First-principles data

[SevenNet-0 (machine-learned potential)] CuTlF4 (R-3m): V/N = 13.6 Å3/atom